DFT results

formula	space group	system	functional	remark	isotropic ⁶⁹Ga hyperfine coupling a [MHz]	axial ⁶⁹Ga hyperfine coupling b (A∥ = a + 2b) [MHz]
wurtzite GaN	P63mc	In on Ga's site next to Li on Ga's site, charge 0, spin 1, about C1 symmetry, nucleus: Ga with 4 N at 1.92 to 1.95 Å, 1.95 Å from the atom with the most spin	DD-PBE0 on HSE06 geometries	the isotropic part lacks core polarization	-50.0	0.96
β-Ga₂O₃	C2/m	Zn–In defect pair (Zn_Ga–In_Ga), charge 0, spin 1/2, on the Ga site with 4 O at a mean 1.84 Å and the Ga site with 6 O at a mean 2.00 Å, about Cs symmetry, nucleus: Ga with 6 O at 1.88 to 2.10 Å, 4.35 Å from the atom with the most spin, mean of 2 alike	HSE	the isotropic part lacks core polarization	-3.70	0.30
zinc-blende GaP	F-43m	O on P's site next to a vacancy of Ga, charge 0, spin 1, about C3v symmetry, nucleus: Ga with 4 P at 2.36 to 2.39 Å, 2.36 Å from the atom with the most spin, mean of 6 alike	DD-PBE0 on HSE06 geometries	the isotropic part lacks core polarization	-6.16	3.34
zinc-blende GaAs	F-43m	As on Ga's site next to interstitial H, charge 0, spin 1/2, about C3v symmetry, nucleus: Ga with 4 As at 2.45 to 2.46 Å, 6.05 Å from the atom with the most spin, mean of 6 alike	r2SCAN on HSE06 geometries	this charge is never the stable one; the isotropic part lacks core polarization; in a test radical the isotropic part was over 25% off the all-electron value	37.9	1.41